First-principles data

compound, space group, system, functional, remark, surface energy per unit area [J/m2]
Na2CrN2, Ibam, (121) surface, PBEsol, -, 0.7
V12Ni3Ga4N4S, R3, "(3-1-21) surface, no spin", r²SCAN, -, 2.4
(012) AgSbSe surface, "P2_1/c, No. 14", -, r²SCAN, -, 0.2
tungsten digermanide (WGe2), "Pnma, No. 62", (210) face, r²SCAN, -, 1.9
breyite (calcium metasilicate), -, (001) face, r²SCAN, -, 0.5
NaMn4N4, I4/m, (120) surface, r²SCAN, -, 1.1
(010) ZnMg2Te3 surface, "Cmc2_1, No. 36", -, r²SCAN, -, 0.3
(011) HgSiSF6 surface, "P-1, No. 2", -, r²SCAN, -, 0.1
(10-11) BiPt3IrHfSc3Sb3 surface, "R3m, No. 160", -, r²SCAN, may be polar, 1.5
(111) TiU surface, "Pmma, No. 51", -, PBEsol, -, 2.3
BaCuTeF, P4/nmm, (101) surface, r²SCAN, -, 0.4
V3Mn4Ga, Im-3m, (100) surface, r²SCAN, -, 2.0
(-121) Re3Tl2Cl18 surface, "P1, No. 1", -, r²SCAN+rVV10, -, 0.1
(110) LiSi2N3 surface, "Cc, No. 9", -, r²SCAN, may be polar, 2.7
Mn2BeAs2, P42/nmc, (113) surface, r²SCAN, perhaps lowered by a distortion, 0.8
(11-21) Al6CrTi11N6 surface, "P31m, No. 157", -, r²SCAN, -, 2.0